{"compound": "Ag5Se4", "space_group": "I4/m", "system": "(001) surface, 8.6 Å film", "method": "BEEF-vdW", "remark": "doubtful", "density of states within about 0.2 eV of the Fermi level [states/eV per atom]": 0.386}
{"compound": "Zn3YCa2 (110) surface", "space_group": "No. 123", "system": "10.1 Å film", "method": "DFT (LDA)", "density of states within about 0.2 eV of the Fermi level [states/eV per atom]": 0.793}
{"compound": "CuTa", "system": "(101) thin film, about 10 Å thick ({221} on the underlying cubic axes)", "method": "DFT-HSE06", "density of states within about 0.2 eV of the Fermi level [states/eV per atom]": 0.607}
{"compound": "Nb3N2 (10-11) surface", "space_group": "No. 167", "system": "4.3 Å film", "method": "HISS", "density of states within about 0.2 eV of the Fermi level [states/eV per atom]": 0.183}
{"compound": "AlGaInSb3 (110) surface", "space_group": "No. 38", "system": "8.2 Å film", "method": "DFT-HSE06", "remark": "doubtful: the cells may differ in a second way, such as a distortion that only some of them made, so their differences needn't come from the stated change", "density of states within about 0.2 eV of the Fermi level [states/eV per atom]": 0.231}
{"compound": "Zn2WTi5", "space_group": "No. 139", "method": "DFT-PBEsol", "density of states within about 0.2 eV of the Fermi level [states/eV per atom]": 1.392, "elastic constant C11 [GPa]": 225.7, "elastic constant C12 [GPa]": 76.70, "elastic constant C13 [GPa]": 115.2, "elastic constant C33 [GPa]": 153.4, "elastic constant C44 [GPa]": 65.42}
{"compound": "Sc3NiAl3Si2", "space_group": "P-62m", "system": "(10-10) surface, 22.7 Å film", "method": "DFT-HSE06", "density of states within about 0.2 eV of the Fermi level [states/eV per atom]": 0.303}
{"compound": "Rh2BaSb", "space_group": "No. 166", "method": "EV93", "density of states within about 0.2 eV of the Fermi level [states/eV per atom]": 0.416, "mean Fermi velocity [10⁵ m/s]": 4.174}
{"compound": "TiHf2Mg2 (110) surface", "space_group": "No. 139", "system": "8.5 Å film", "method": "DFT-HSE06", "density of states within about 0.2 eV of the Fermi level [states/eV per atom]": 0.677}
{"compound": "In2PdZr (001) surface", "space_group": "No. 63", "system": "3.5 Å film", "method": "DFT-HSE06", "density of states within about 0.2 eV of the Fermi level [states/eV per atom]": 1.118}
{"compound": "YCoRuGe2", "space_group": "I-4m2", "system": "(100) surface, 8.1 Å film", "method": "rev-vdW-DF2", "density of states within about 0.2 eV of the Fermi level [states/eV per atom]": 0.775}
{"compound": "SrZnRhSn2", "space_group": "P4/nmm", "method": "WC", "remark": "doubtful", "density of states within about 0.2 eV of the Fermi level [states/eV per atom]": 0.486}